DFT results

Q: What does r2SCAN give for CaYSi4 (I-4m2, tetragonal)?
A: The volume per atom is 20.0 Å³/atom.

Q: What does r2SCAN give for LiTiAl2 (I4/mmm, tetragonal)?
A: The magnetic moment is 0.00 μB/atom.